Simulation summary

| crystal | symmetry | system | functional | result |
|---|---|---|---|---|
| Nb3WV2C6 | Pm | Ta substituting for Nb (site 3 of 3), 1 in 6 | DFT-r2SCAN | lattice parameter a 5.364 Å; cell length b 3.085 Å; c-axis length 7.502 Å; mean distance between the dopant and its 6 nearest neighbours 2.208 Å; relative variation of the volume per atom -0.083 % |
| Ti2Co3Si | P63/mmc | Mn substituting for Ti, 1 in 12 | DFT-r2SCAN | lattice parameter a 4.782 Å; c-axis length 7.300 Å; mean distance between the dopant and its 16 nearest neighbours 2.757 Å; relative variation of the volume per atom -0.021 % |
| Cd7HgS6Te2 | P3m1 | Cl substituting for S (site 1 of 6), 1 in 18 | DFT-r2SCAN | lattice parameter a 4.309 Å; c-axis length 27.99 Å; mean distance between the dopant and its 4 nearest neighbours 2.832 Å; relative variation of the volume per atom 1.410 % |
| Hf6O | C2/m | N substituting for O, 1 in 4 | DFT-r2SCAN | lattice parameter a 5.557 Å; cell length b 9.625 Å; c-axis length 5.104 Å; mean distance between the dopant and its 6 nearest neighbours 2.240 Å; relative variation of the volume per atom 0.220 % |
| Hg2OCl | P-1, triclinic | - | DFT-r2SCAN | lattice parameter a 5.957 Å; cell length b 6.713 Å; c-axis length 9.610 Å |
| Y5PdAl4 | P4/mmm | - | DFT-r2SCAN | lattice parameter a 3.574 Å; c-axis length 18.02 Å; density 4.753 g/cm³; mean nearest-neighbour (NN) spacing 3.093 Å; smallest interatomic separation 3.042 Å |
| HfZrTi4N6 | P3m1 | - | DFT-r2SCAN | lattice parameter a 3.080 Å; c-axis length 15.02 Å |
| C11b Cr2Al | - | Zn dopant on a Cr site, 1/18 substitution | DFT-r2SCAN | lattice parameter a 2.926 Å; c-axis length 8.705 Å; mean distance between the dopant and its 4 nearest neighbours 2.519 Å; relative variation of the volume per atom 0.592 % |
| V4MnAl | P4/mmm | - | DFT-r2SCAN | lattice parameter a 2.972 Å; c-axis length 8.847 Å |
| stannite Cu2CdSnSe4 | - | Sc dopant on a Cu site, 1/10 substitution | DFT-r2SCAN | lattice parameter a 5.892 Å; c-axis length 11.65 Å; mean distance between the dopant and its 4 nearest neighbours 2.586 Å; relative variation of the volume per atom 2.978 % |
| Ti3NbMoAl3 | P4mm | Ge substituting for Al (next to 4 Al, 4 Nb and 4 Ti), 1 in 12 | DFT-r2SCAN | lattice parameter a 3.832 Å; c-axis length 8.822 Å; mean distance between the dopant and its 12 nearest neighbours 2.913 Å; relative variation of the volume per atom -0.170 % |
| RhCu5Al6 | Cmmm, orthorhombic | - | DFT-r2SCAN | lattice parameter a 4.192 Å; cell length b 12.59 Å; c-axis length 5.891 Å; density 6.224 g/cm³; mean nearest-neighbour (NN) spacing 2.541 Å; smallest interatomic separation 2.531 Å |